GaAlAs2 (P-4m2) with Se on 6.25% of the As sites (1.4×10²¹ cm⁻³), ordered alloy, periodic array of neutral dopants, at the undoped r2SCAN lattice by r²SCAN (remark: the same calculation in HSE06 missed its lab check) -> spin-orbit correction to the optical effective mass m*<sub>opt</sub> in a rigid-band model of the pristine host at equal electron density 0.0 %
anatase TiO<sub>2</sub> (I41/amd) with Ta at 6.25% of the Ti positions and a dopant density of 1.8 × 10²¹ /cm³, periodic array of neutral dopants, at the undoped r2SCAN lattice by r²SCAN (remark: the same calculation in HSE06 missed its lab check) -> spin-orbit correction to the optical effective mass m*<sub>opt</sub> in a rigid-band model of the pristine host at equal electron density 0.0 %
hexagonal wurtzite CdSe (P6₃mc) containing 4.9×10²⁰ Cl per cm³ on Se sites, 2.78% of them, periodic array of neutral dopants, at the undoped r2SCAN+rVV10 lattice by r²SCAN (remark: the same calculation in HSE06 missed its lab check) -> spin-orbit correction to the optical effective mass m*<sub>opt</sub> in a rigid-band model of the pristine host at equal electron density 0.0 %